{"compound": "breaking in water of the zirconium–oxygen bond of Zr(OH)3-OZr(OH)3, a cluster mimicking ZrO2, by NH2OH binding through its own oxygen", "system": "3 additional explicit water molecules, 1 M etchant, pathway in which the metal first binds the incoming group", "method": "LC-ωPBE-D3(BJ)/SMD//B3LYP-D4", "remark": "this method missed its lab check; the metal has fewer neighbors than in many solids, so may react far more easily than its film; the metal may hold too few waters; ωB97M-V's barriers on metals are below measured ones; forms with a further bridge, which can be much lower, were left out", "Gibbs energy barrier at 25 °C (largest rise from the reactants or any minimum reached first) [kJ/mol]": 50.7, "log10 of the Eyring rate per bond in s⁻¹ (25 °C, 1 mol/L of etchant)": 3.9}
{"compound": "otherwise Cl-covered Ge(001)-2×1", "system": "reaction Cl* + H* → HCl(g) (recombinative desorption) at the two atoms of one dimer (Ge-Cl and Sn-H), 2.56 nm² cell", "method": "rev-vdW-DF2//r²SCAN+rVV10", "remark": "r2SCAN+rVV10 missed its lab check on barriers", "activation barrier [eV]": 1.13, "reverse barrier (from the adsorbed products) [eV]": 0.71, "overall barrier (largest rise from any state to a later one, desorption included) [eV]": 1.13}
{"compound": "aluminum", "space_group": "Fm-3m, #225", "system": "lithium diffusion by exchange with a vacancy, substituting for Al, as a complex with a vacant Al site", "method": "PBEsol on r²SCAN geometries", "remark": "not checked against measurements", "migration barrier (in all three dimensions) [eV]": 0.67, "top of the highest hop in which the guest moves (above the lowest guest-vacancy pair) [eV]": 0.54, "solute-vacancy binding energy (positive if they attract) [eV]": -0.03}
{"compound": "reaction Ni(iPr-dad)2(g) + 4 H2(g) → Ni(s) + 2 CH3CHCH2(g) + 4 HCN(g) + 6 CH4(g)", "system": "iPr-dad: 1,4-diisopropyl-1,4-diazabutadiene", "method": "RPBE//rev-vdW-DF2", "remark": "this method missed its lab check, putting depositions too far uphill", "electronic reaction energy [eV]": -0.62, "reaction free energy with each gas at 1 bar (200 °C) [eV]": -6.79, "reaction free energy with each gas at 1 bar (300 °C) [eV]": -8.04, "reaction free energy with each gas at 1 bar (400 °C) [eV]": -9.25}
{"compound": "gaseous Ta(NMe2)2", "system": "name: bis(dimethylamido)tantalum", "method": "G0W0@ωB97X-D3(BJ)//ωB97X-D3(BJ)", "remark": "not checked against measurements", "binding energy of occupied level 13 (counted from the highest, with levels of like energy grouped) [eV]": 16.2, "binding energy of occupied level 14 (counted from the highest, with levels of like energy grouped) [eV]": 20.0, "binding energy of occupied level 15 (counted from the highest, with levels of like energy grouped) [eV]": 23.0, "binding energy of occupied level 16 (counted from the highest, with levels of like energy grouped) [eV]": 27.3}
{"compound": "vacancy of B beside O on N's site in free-standing monolayer h-BN", "method": "rev-vdW-DF2", "remark": "not checked against measurements", "binding energy (positive if they attract) (between neutral defects) [eV]": 6.06}
{"compound": "α-cristobalite SiO2(101) with 4.9 F per nm²", "system": "ligand transfer F* + BF2Cl → Cl* + BF3, which hands Cl to a top Si atom (originally bonded to 3 O and 1 F), 1.63 nm² cell", "method": "transition-state theory on ωB97M-V//r²SCAN+rVV10 with a CCSD(T) cluster correction", "remark": "r2SCAN+rVV10 missed its lab check on barriers", "log10 of the rate of crossing the barrier in s⁻¹ (from the gas at 1 Torr, per free site, 150 °C)": -13.9, "log10 of the rate of crossing the barrier in s⁻¹ (from the gas at 1 Torr, per free site, 250 °C)": -11.1, "log10 of the rate of crossing the barrier in s⁻¹ (from the gas at 1 Torr, per free site, 350 °C)": -9.2, "log10 of the rate constant of crossing the barrier in s⁻¹ (from the adsorbed state, 150 °C)": -6.2, "log10 of the rate constant of crossing the barrier in s⁻¹ (from the adsorbed state, 250 °C)": -2.9, "log10 of the rate constant of crossing the barrier in s⁻¹ (from the adsorbed state, 350 °C)": -0.7}
{"compound": "O diffusion along the coincidence interface of W(001) with TiN(001)", "system": "near-coincidence 8:9 cell, rotated through 45°, TiN layer under -0.2% and -0.2% in-plane strain", "method": "GGA-PBEsol", "remark": "the same calculation in r2SCAN missed its lab check; an idealized interface", "activation energy including any defect formation (along [010]) [eV]": 1.64, "activation energy including any defect formation (along [-100]) [eV]": 1.64, "activation energy in the easiest direction minus the bulk's [eV]": 1.44, "activation energy in the easiest direction minus the bulk's, plus the segregation energy [eV]": -2.28}
{"compound": "amorphous In-Zn-O with In:Zn = 5:1", "system": "Zn atom (bonded to 4 O at 1.95 to 2.02 Å), defect-free, melt-quenched sample 5", "method": "HSE06 on r²SCAN geometries", "remark": "such values missed their lab check; a learned potential made the glass", "quadrupole coupling C_Q of ⁶⁷Zn [MHz]": 26.6}
{"compound": "gaseous CoCp(PF3)", "system": "name: (cyclopentadienyl)(trifluorophosphine)cobalt", "method": "ωB97X-D3(BJ)", "zero-point energy [eV]": 2.594}
{"compound": "amorphous 4:1:1 indium-gallium-zinc oxide", "system": "In atom (bonded to 6 O; 3.36 Å from the defect) at interstitial H (charge -1; as H on metal; nearest metals In at 1.8 Å, In at 2.1 Å, Zn at 3.0 Å, In at 3.1 Å and In at 3.4 Å)", "method": "r²SCAN", "remark": "not checked against measurements; a learned potential made the glass; usually not the lowest form at this charge; without the cell's charged background, about 0.2 eV higher per unit of positive charge; with the core hole its sign may differ", "initial-state In 1s binding-energy shift (relative to its element's mean in the defect-free film) [eV]": -0.34, "initial-state In 1s binding-energy shift (relative to the same atom without the defect) [eV]": -0.12}
{"compound": "organosilicate glass (SiCOH) with one methyl group to each Si (modelled as Si22C22O33H66)", "system": "one Cl2 molecule, at one cell's lowest site, centred 2.36 Å from the nearest atom of the undisturbed glass, closest contact Cl to H 2.66 Å, at rest", "method": "r²SCAN+rVV10", "remark": "the glass is a bond-switching model; for the intact gas, which may also react with the glass", "harmonic wavenumber of the guest with the glass held still (highest mode) [cm-1]": 500, "harmonic wavenumber of the guest with the glass held still (2nd highest mode) [cm-1]": 130, "harmonic wavenumber of the guest with the glass held still (3rd highest mode) [cm-1]": 120, "harmonic wavenumber of the guest with the glass held still (4th highest mode) [cm-1]": 70, "harmonic wavenumber of the guest with the glass held still (5th highest mode) [cm-1]": 60, "harmonic wavenumber of the guest with the glass held still (6th highest mode) [cm-1]": 50}